First-principles data

Formula  Space group  System  Theory  Remark  Result
wurtzite ZnO  P63mc  Nb on Zn's site, charge +3  DFT (r2SCAN)  -  4-atom average of the O net atomic charge (Bader) at 1.9 Å from the defect center -1.21 e; Bader charge of one O atom 2.2 Å from the defect center -1.30 e; 3-atom average of the Zn net atomic charge (Bader) at 3.2 Å from the defect center 1.28 e; 7-atom average of the Zn net atomic charge (Bader) at 3.4 Å from the defect center 1.28 e; Bader charge of one Zn atom 5.4 Å from the defect center 1.23 e
adsorbate-free Ru (0001) facet  -  O atom (in Cl2MoO; bonded to Mo, and to Ru of the surface) of the adsorbed product of the step MoO2Cl2 → MoOCl2* + O*, 0.99 nm⁻² coverage  r2SCAN on r2SCAN+rVV10 geometries  the product may have lower forms  ground-state partial charge on O from Bader analysis -0.87 e; final-state partial charge on O from Bader analysis, including the charge of the core hole -0.64 e; increase in the adsorbate's Bader electron population with the core hole (an overestimate of the charge transfer) 0.88
α-cristobalite SiO2(101) with 4.9 single silanols per nm²  -  surface O atom (bonded to H and Si, and to Al of the adsorbate; donating an H bond to O; 0.1 Å below the adsorbate-free surface's top heavy atom) beside intact adsorbed AlMe2Cl, coverage 0.61 per nm²  r2SCAN on r2SCAN+rVV10 geometries  -  ground-state partial charge on O from Bader analysis -1.55 e; final-state partial charge on O from Bader analysis, including the charge of the core hole -0.99 e
clean (0001) face of Al2O3 in the alpha phase  -  surface O atom (bonded to 3 Al, and to Zn of the adsorbate; 0.1 Å below the adsorbate-free surface's top heavy atom; one of 2 alike) beside reacted ZnMe2 (split into CH3Zn (on O) and CH3 (on Al)), 0.73 nm⁻² coverage  r2SCAN on r2SCAN+rVV10 geometries  other products may be lower  ground-state partial charge on O from Bader analysis -1.60 e; final-state partial charge on O from Bader analysis, including the charge of the core hole -0.94 e
bare Si(100), with buckled dimers (p(2×2))  -  O atom (bonded to C; 4.1 Å above the adsorbate-free surface's top heavy atom) of intact adsorbed Mo(CO)6, coverage 0.85 per nm²  r2SCAN on r2SCAN+rVV10 geometries  at best metastable, as a reacted form is lower  ground-state partial charge on O from Bader analysis -1.13 e
monoclinic indium gallium zinc oxide  P2/m  magnesium-for-zinc substitution neighboring a lithium-for-zinc substitution, Ga/Zn row ordering, q = -1  DFT (r2SCAN)  -  Bader charge of one O atom 3.4 Å from the defect center -1.34 e; 2-atom average of the Zn net atomic charge (Bader) at 3.6 Å from the defect center 1.32 e
TaN(001)/a-HfO2/TaN(001) stack with 4.8 extra O atoms per nm²  -  O atom (bonded to 3 Hf at 2.09 to 2.15 Å; 1.9 Å from the defect's centre; 4.3 Å into the amorphous HfO2 from the electrode's outer plane) at an O vacancy (3.8 Å into the amorphous HfO2 from the electrode's outer plane) in a stack  DFT (r2SCAN)  one small model of the interface; the stack has a lower, rebuilt form  Bader partial charge q of oxygen (ground state) -1.40 e; core-hole-induced increase in on-site electron occupation for bands within about 1 eV of EF 0.00
monoclinic zirconium(IV) oxide  -  tin-for-zirconium substitution, net charge 0 e  DFT (r2SCAN)  -  Bader charge of one O atom 2.0 Å from the defect center -1.29 e; 4-atom average of the O net atomic charge (Bader) at 2.1 Å from the defect center -1.32 e; Bader charge of one O atom 2.2 Å from the defect center -1.35 e; Bader charge of one O atom 2.4 Å from the defect center -1.34 e; Bader charge of one Zr atom 3.3 Å from the defect center 2.66 e; 2-atom average of the Zr net atomic charge (Bader) at 3.4 Å from the defect center 2.66 e